Calculated properties

β-Si3N4(0001) with 6.0 NH2 and 6.0 NH per nm², reaction N-H* + N-Si(NH2)3* → (N)2Si(NH2)2* + NH3 (condensation; following N-H* + SiCl4 → N-SiCl3* + HCl and then N-SiCl3* + NH3 → N-SiCl2(NH2)* + HCl and then N-SiCl2(NH2)* + NH3 → N-SiCl(NH2)2* + HCl and then N-SiCl(NH2)2* + NH3 → N-Si(NH2)3* + HCl; the grafted Si is bonded to one NH of the surface), 1.50 nm² cell | HSE06-D3(BJ)//r2SCAN+rVV10 with a ωB97M-V cluster correction (remark: not checked against measurements; a higher saddle may lie on the way; the by-product is still bonded) | backward activation energy from the adsorbed product complex: 0.43 eV
W_Hf near the a-HfO₂/a-SiO₂ interface, interface 2, depth 0.3 Å into a-HfO₂, 7 oxygen neighbors | hybrid DFT (HSE06) (remark: one site in one model; includes a wider rearrangement of the stack; not converged with the cell's size; this method missed its lab check; includes rebonding) | E − EV of amorphous HfO₂ for the vertical -1 → -2 transition: 5.72 eV | reorganization energy in the final charge state, q = -1 → -2: 1.51 eV | E − EV of amorphous HfO₂ for the vertical -2 → -1 transition: 1.68 eV | reorganization energy in the final charge state, q = -2 → -1: 2.53 eV | ΔQ between the relaxed geometries of charge states -1 and -2: 22.8 amu^½ Å
MoO₂(acac)2* → MoO(acac)2* + O* on Mo(110), Zn precoverage 14.3 nm⁻², 1.75 nm² cell, acac: acetylacetonate | r2SCAN+rVV10//rev-vdW-DF2 (remark: the same calculation in rev-vdW-DF2 missed its lab check on clean surfaces' barriers) | intrinsic activation energy of the surface step, from the adsorbed reactant: 1.36 eV | ETS − E(gas-phase reactant): -1.02 eV
Sn(NMe2)4 adsorbed on hydroxylated rutile SnO2(110), with 4.7 terminal OH and 4.7 bridging OH per nm², 0.78 intact molecules per nm² | r2SCAN+rVV10 (remark: at best metastable, as a reacted form is lower in r2SCAN+rVV10) | closest H···N hydrogen-bonding contact, surface O-H as donor: 1.78 angstrom | largest Δd(Sn-N) on adsorption: 0.035 angstrom | largest Δd(C-N) on adsorption: 0.018 angstrom
Ru_Mo + H adatom pair in a suspended 2H-MoS₂ monolayer | hybrid DFT (HSE06) (remark: not checked against measurements) | E_bind (neutral pair from neutral constituents, positive = bound): 1.37 eV
GaAs (111)A (clean, 2x2 reconstruction), reaction PH2C(CH3)3(g) → PHC(CH3)3* + H* (dissociative adsorption; PHC(CH3)3 goes to the Ga atom and H to the As atom) at two bonded surface atoms (bare Ga and bare As), in-plane supercell area 1.66 nm² | rev-vdW-DF2//r2SCAN+rVV10 (remark: not checked against measurements) | precursor-state adsorption energy before reaction (negative = bound): -0.76 eV | product energy referenced to the separated reactants: -0.20 eV
amorphous GaZnO_x (Ga/Zn = 5/1), Zn atom (bonded to 4 O; 2.78 Å from the defect) at an O vacancy holding one H (charge +1; as H on metal; the missing O was bonded to 3 Ga; nearest metals Ga at 1.8 Å, Ga at 1.8 Å, Ga at 2.0 Å, Zn at 2.9 Å and Ga at 3.0 Å) | DFT (r2SCAN) (remark: not checked against measurements; a learned potential made the glass; without the cell's charged background, about 0.2 eV higher per unit of positive charge; with the core hole its sign may differ) | initial-state Zn 1s core-level binding energy shift relative to the Zn average in the defect-free film: 0.12 eV | Zn 1s binding energy shift in the initial-state approximation, relative to the same atom without the defect: 0.06 eV
ordered Hf₀.₅Zr₀.₅O₂ (Pc), W substitutional on Hf neighboring a Mg substitutional on Hf (WHf–MgHf), polar orthorhombic phase, Hf and Zr in alternate (001) planes, charge +1, spin 1/2, about C1 symmetry, nucleus: Zr with 7 O at 2.02 to 2.28 Å, 2.28 Å from the atom with the most spin | hybrid DFT (HSE06) (remark: the isotropic part lacks core polarization) | b(⁹¹Zr) (axial hf coupling, A∥ = a + 2b): -0.31 MHz
polar orthorhombic hafnium dioxide (Pca2₁), F substitutional on O neighboring a F substitutional on O (FO–FO), charge -1, spin 1/2, on the O site with 3 Hf at a mean 2.10 Å and the O site with 4 Hf at a mean 2.18 Å, about C1 symmetry, nucleus: F with 3 Hf at 2.19 to 2.35 Å, 1 F at 2.24 Å and 3 O at 2.40 to 2.47 Å, part of the defect, 5.13 Å from the atom with the most spin | PBEsol on HSE06 geometries (remark: this charge is never the stable one; the electron may be partly the host's own; in a test radical the isotropic part was over 25% off the all-electron value) | ¹⁹F isotropic hfc constant: -0.63 MHz | anisotropic ¹⁹F hyperfine constant b (A∥ = a + 2b): -0.58 MHz
alpha-Al2O3 (R-3c), Pt on Al's site, charge 0, spin 1/2, about C1 symmetry, nucleus: O with 3 Al at 1.84 to 1.99 Å and 1 Pt at 2.00 Å, 2.0 Å from the atom with the most spin, mean of 2 alike | PBEsol on HSE06 geometries | ¹⁷O isotropic hyperfine coupling constant: -10.2 MHz | electron–nuclear dipolar coupling constant T for ¹⁷O (A∥ = A_iso + 2T): -3.20 MHz | eQV_zz/h at the ¹⁷O nucleus: -5.02 MHz | local spin population from Voronoi analysis: 0.017 electrons
amorphous In-Zn oxide (In:Zn = 1:5), O atom (neighbours Zn at 1.94 Å (which has 5 O), Zn at 1.98 Å (5 O), Zn at 2.01 Å (4 O), In at 2.26 Å (6 O)), defect-free, quenched sample 2, 1 eV broadening, energy scale calibrated to ZnO's measured peak | r2SCAN with half a core hole (remark: not checked against measurements; a learned potential made the glass) | O K-edge σ_abs at peak 1 of 2: 0.85 Mb | maximum cross-section σ_max of O K-edge absorption peak 2 of 2: 1.08 Mb
the reaction Si3H8* → SiH3SiH2* + SiH3* on Si-terminated CoSi2(111) precovered with 9.0 Cl per nm², 1.12 nm² cell | RPBE//rev-vdW-DF2 (remark: the surface itself rearranges; may include a further rebuilding of the surface; only an estimate, as no saddle converged; the reactant is unbound in this method, so this means little; the top lies below the separated reactants or products) | intrinsic activation energy of the surface step, from the adsorbed reactant: 2.85 eV
OH/H-terminated Si(100)-(2×1) (one of each per dimer, all OH on the same side of the dimer row), band of the O-H stretch of OH bonded to Si (one mode per cell) at the reacting site before the step O-H* + O-MoO2Cl* → (O)2MoO2* + HCl (earlier: MoO2Cl2 binds at O-H and loses Cl as HCl), 1.2 nm² per periodic cell | rev-vdW-DF2 | harmonic frequency: 3659 cm^-1
gaseous SnF2Cl, name: chlorodifluorotin | binary-encounter-Bethe (BEB) theory on G0W0 levels//ωB97X-D3(BJ) (remark: this method missed its lab check) | total electron ionization (EI) cross-section maximum: 8.84 Å²
WOCl₄ adsorbed on (112)-oriented, Si-terminated tetragonal WSi₂ after prior adsorption of 12.1 O atoms/nm², slab cell with a surface area of 1.24 nm² | rev-vdW-DF2 (remark: this method missed its lab check on clean surfaces; the surface itself rearranges; it may split as it lands; may include a further rebuilding of the surface) | energy of adsorption (negative = exothermic): -1.31 eV
SiH3N(CH3)2 adsorbed on Si-terminated NbSi2(10-12) precovered with 9.1 Cl per nm², 1.53 nm² cell | RPBE//rev-vdW-DF2 (remark: the same calculation in rev-vdW-DF2 missed its lab check on clean surfaces; the surface itself rearranges; an adsorbed state may be short-lived; the layer has a lower arrangement that the search missed; the search may have missed a lower arrangement of the layer; may include a further rebuilding of the surface) | energy of adsorption (negative = exothermic): 0.30 eV